| Compound | System | Method | Remark | in-plane lattice parameter a constrained to the monolayer value with the stated strain applied [Å] | Electrostatic potential step change (top − bottom, in vacuum) [mV] | Switchable 2D polarization (half the absolute change in out-of-plane dipole moment per unit area) [pC/m] | Ideal interlayer shear strength [MPa] | Monolayer (1L) 2D stiffness C11 [N/m] | Monolayer (1L) 2D stiffness C12 [N/m] |
|---|---|---|---|---|---|---|---|---|---|
| a parallel bilayer of GaS sliding from AbbA BccB to AbbA CaaC stacking | at -4% biaxial strain, sites lettered from the bottom, anions in capitals | rev-vdW-DF2 | not checked against measurements | 3.456 | 35.9 | 0.159 | 263 | 111.2 | 32.3 |